Calculated properties

Compound  Symmetry  Case  Functional  Electron affinity χ [eV]
(11-20)-oriented trigonal AsGaInP surface  P3m1, No. 156  4.1-Å-thick slab  DFT (PBEsol)  3.8
(11-20)-oriented trigonal ordered Mg0.25Zn0.75O surface  P3m1, No. 156  4.9-Å-thick slab  DFT (PBEsol)  4.0
(010)-oriented orthorhombic ordered Sn0.5Si0.5O2 surface  Cmmm, No. 65  16.3-Å-thick slab  DFT (PBEsol)  5.9
tetragonal BrCaH  P4/nmm, No. 129  two-dimensional (2D) nanosheet, layer count 2  PBEsol+D3(BJ)  2.9